[DFT (PBEsol)] Hf4CP4 (I4/mmm): lattice parameter a = 4.555 Å, unit-cell edge length c = 20.22 Å, crystal density = 6.729 g cm⁻³, ⟨dNN⟩ = 2.426 Å, minimum distance between any two atoms = 2.277 Å
[PBE+D3(BJ)] TiPBr (No. 59), Sn_{Ti}, 1 of 8 replaced: lattice parameter a = 3.560 Å, lattice parameter b = 4.894 Å, mean distance between the dopant and its 6 nearest neighbours = 2.629 Å